| compound | space group | case | functional | remark | result |
|---|---|---|---|---|---|
| La2AuCu2 | P4/mbm | - | HSE06 | - | DOS within ~0.4 eV of EF 0.623 states/eV per atom |
| Au2Co3Ru4 | Fmm2 | - | LDA | not the ground state | DOS within ~0.4 eV of EF 1.301 states/eV per atom; electron spin polarization in an energy window around EF -5.24 %; largest single-site spin moment (m_max) 1.262 Bohr magnetons |
| PtZrHfTe6 | P3m1 | - | optB86b-vdW | - | DOS within ~0.4 eV of EF 0.299 states/eV per atom |
| MoSrF6 | Fm-3m | - | r2SCAN+rVV10 | doubtful: the average over energy may be far from the value at the Fermi level itself, and can even change the other way | DOS within ~0.4 eV of EF 0.518 states/eV per atom |
| Rh3IrBa4Sb4F4 | I-42m | - | r²SCAN | - | DOS within ~0.4 eV of EF 0.452 states/eV per atom; mixing energy relative to BaRhSbF and BaIrSbF in the P4/nmm structure -1.029 meV atom⁻¹ |
| Y5Ru4Ga | P4/mmm | neutral Y vacancy (8-fold site), 40-atom cell | r2SCAN+SOC | - | DOS within ~0.4 eV of EF 0.775 states/eV per atom |
| Y8SbTe4Se3 | R-3m | neutral selenium vacancy (VSe), 32-atom host supercell | r²SCAN | - | DOS within ~0.4 eV of EF 0.508 states/eV per atom |
| AlAg7 | P-1 | neutral hydrogen in an interstitial position (H_i), 24-atom host supercell | HSE06 | - | DOS within ~0.4 eV of EF 0.221 states/eV per atom |
| Ti2Hf2CN3 | P4/mmm | silicon on the carbon site (SiC), 1 out of 4 | SCAN | - | DOS within ~0.4 eV of EF 0.370 states/eV per atom |
| AlInAg2Sc4 | R-3m | neutral indium-on-silver antisite (InAg), 32-atom host supercell | HSE06 | - | DOS within ~0.4 eV of EF 0.499 states/eV per atom |
| alpha′-InAg3 | - | palladium on the indium site (PdIn), 1 out of 8 | r²SCAN | - | DOS within ~0.4 eV of EF 0.281 states/eV per atom |
| Ge8Si5C3 | Cm | P substituting for Si (site 1 of 5), 1 in 15 | LDA | - | DOS within ~0.4 eV of EF 0.167 states/eV per atom |